First-principles data

Q: What does TASK give for interstitial C near the interface of nitrided SiO2 on the polar faces of 4H-SiC (5.6 Å into the amorphous SiO2 from interface 2, the C face, (000-1), of 4H-SiC against nitrided SiO2, bonded to 2 O + 1 Si at charge +2, bonded to 1 O + 2 Si at charge -2) (remark: one site in one model; one charge is only metastable; includes a wider rearrangement of the stack; its rebonding leaves an atom further out short of a bond; involves a charge that breaks a bond of the interface's own; the defect moves or rebonds away from this site; not converged with the cell's size; the same calculation in HSE06 missed its lab check)?
A: The thermodynamic transition level ε(-1/-2) relative to the 4H-SiC valence band maximum is 3.20 eV.